compound	symmetry	method	result
monoclinic As<sub>2</sub>O<sub>2</sub>Cl<sub>6</sub>	P2<sub>1</sub>/c	r²SCAN+rVV10	average electron effective mass 1.20 m_e
Sc2RhAl	Fm-3m	r²SCAN	mean atoms-in-molecules (AIM) basin volume for Sc 11.1 Å^3; mean atoms-in-molecules (AIM) basin volume for Rh 27.9 Å^3; mean atoms-in-molecules (AIM) basin volume for Al 21.8 Å^3
tetragonal Sc<sub>4</sub>AuGa<sub>3</sub>	P4/mmm	r²SCAN	ratio of absorption cross-section to particle volume for a small sphere suspended in water at wavelengths of 400 to 700 nm 16 μm²/μm³; ratio of absorption cross-section to particle volume for a small sphere suspended in water at wavelengths of 700 to 1350 nm 4.3 μm²/μm³
monoclinic ThB<sub>2</sub>O<sub>5</sub>	C2/c	HSE	theoretical energy gap 6.9 eV
triclinic C<sub>24</sub>H<sub>20</sub>N<sub>6</sub>O<sub>2</sub>	P-1	r²SCAN+rVV10 shifted to the HSE06 gap	refractive index at 589 nm in a direction 20° from the a axis 1.67; index of refraction at 53° to the b-axis for a wavelength of 589 nm 1.89; principal index of refraction at λ = 589 nm with vibration direction 29° from c 2.16
tetragonal Y<sub>4</sub>IrAu<sub>3</sub>	P4/mmm	r²SCAN	product of resistivity and electron mean free path along the least favourable axis 13.6 ×10⁻¹⁶ Ω m²
monoclinic PdPt<sub>6</sub>Zn<sub>2</sub>	C2/m	r²SCAN	principal component of the electric field gradient at the palladium site -3.24 ×10²¹ V/m²; electric field gradient asymmetry η at the palladium nucleus 0.44; unsigned quadrupole coupling constant (QCC) of Pd 51.6 MHz; highest nuclear quadrupole resonance frequency of palladium 15.0 MHz; principal component of the electric field gradient at the zinc site -2.13 ×10²¹ V/m²; electric field gradient asymmetry η at the zinc nucleus 0.30
tetragonal BaSnAs<sub>2</sub>	I-42d	r²SCAN+rVV10	n-type DOS effective mass 1.1 m_e; effective density of states in the conduction band at room temperature 2.9e+19 cm^-3; gap to the next-higher conduction band 0.39 eV; hole effective mass 0.29 m_e; m<sub>dh</sub>* 0.35 m_e; N<sub>V</sub> (300 K) 5.2e+18 cm^-3